hcp Ag (P63/mmc) by rSCAN -> average DOS within approximately ±0.2 eV of the Fermi level 0.274 states/eV per atom
orthorhombic Al3InSb4 (Pmm2, no. 25) by PBEsol -> computed bandgap 0.00 eV
rhombohedral Nb3ZrN4 (R-3m, no. 166) by PET-MAD-S 1.6 (machine-learned potential) (remark: without LO-TO splitting) -> highest Γ-point phonon frequency 498 cm-1
monoclinic PtVTe4 (P2/m, no. 10) by PBE+D3(BJ) -> average DOS within approximately ±0.2 eV of the Fermi level 0.585 states/eV per atom, spin polarisation of the electronic states near the Fermi level 45.35 %, maximum local spin moment 1.613 Bohr magnetons
chalcopyrite lithium indium ditelluride by PBE -> volume 34.1 A^3/atom
rhombohedral GaSc2Y2N5 (R3m, no. 160) by PBE -> direction-averaged hole mass mh (harmonic mean) 0.602 mₑ
AgSb2AlTe5 (P3m1) by r2SCAN+rVV10 -> enthalpy of formation -0.18 eV atom⁻¹
Mn2Fe3 (C2/m) by MACE-MPA-0 (machine-learned potential) -> enthalpy of formation 0.06 eV atom⁻¹
TiHf2S6, 2D form by PBEsol -> E_vac − E_CBM 5.59 eV
ferrous telluride, 2D form by PBE -> work function φ 4.25 eV
trigonal Zn2SeTe (P3m1, no. 156), uniaxial strain ε = +3% along [0001] by HSE06@PBE -> computed direct gap Eg,dir 1.082 eV [expt.: unstrained ZnSe0.5Te0.5 (alloy, F-43m): band gap 2.3 eV]
trigonal MoTiZrN3 (P3m1, no. 156) by PET-OMat-S (machine-learned potential) -> G_VRH 95.78 GPa, polycrystalline Young's modulus (Hill) 257.0 GPa, elastic stiffness coefficient c11 368.4 GPa, elastic stiffness coefficient c12 179.3 GPa, elastic stiffness coefficient c13 247.2 GPa, elastic stiffness coefficient c33 364.1 GPa
monoclinic PtTaSe4 (P2/m, no. 10) by PBE+D3(BJ) -> average nearest-neighbor distance at the 3-coordinate Se site 2.573 angstrom
tetragonal CSi3 (P-4m2, no. 115) by PBE (remark: without LO-TO splitting) -> highest Γ-point phonon frequency 613 cm-1
trigonal HfSiC2 (P3m1, no. 156), uniaxial strain ε = -1% along [0001] by r2SCAN -> me* 0.34 mₑ
orthorhombic GaB2N3 (Imm2, no. 44), +1.6% biaxial strain parallel to (001), zero out-of-plane strain by PBEsol -> mean nearest-neighbour (NN) spacing 1.637 angstrom, minimum first-shell distance around N 1.582 angstrom, distance from N to its farthest first-shell neighbor 1.654 angstrom